{"compound": "lithium iodide", "space_group": "Fm3̄m", "method": "r2SCAN+D4", "zone-center TO phonon frequency [cm⁻¹]": 134, "experiment": "zone-centre TO phonon = 144 cm⁻¹ (NaCl structure)"}